Calculations on Sr2ZrGeO6 (R-3) with r2SCAN, of the electrons alone, at long wavelengths yield a refractive index of 2.025 and a birefringence of 0.008.
Calculations on PbLa6O4(PO4)4 (P-1) with r2SCAN, of the electrons alone, at long wavelengths yield a refractive index of 1.905 and a birefringence of 0.034.
Calculations on Ba7Cu8PtSi16O48 (P1) with HSE06, of the electrons alone, at long wavelengths yield a refractive index of 1.702 and a birefringence of 0.081.
Calculations on pyrite-type silicon(IV) oxide with PBE0, of the electrons alone, at long wavelengths yield a refractive index of 1.913 and a birefringence of 0.000. Experiment gives SiO2 (phase not stated) a refractive index of 1.55 (average index). Experiment gives SiO2 (quartz, P3121) a size of the birefringence of 0.009 (amethyst quartz).
With r2SCAN, of the electrons alone, at long wavelengths, we obtain for SrIn2P2 (P63/mmc) a refractive index of 3.155 and a birefringence of 0.122.
With HSE06, of the electrons alone, at long wavelengths, we obtain for NaBaHfSbO6 (P42/mmc) a refractive index of 1.934 and a birefringence of 0.004.
With HSE06, of the electrons alone, at long wavelengths, we obtain for BaLa6O4(PO4)4 (P-1) a refractive index of 1.798 and a birefringence of 0.052.
With HSE06, of the electrons alone, at long wavelengths, we obtain for V3(PO4)2 (P21/c) a refractive index of 1.759 and a birefringence of 0.078.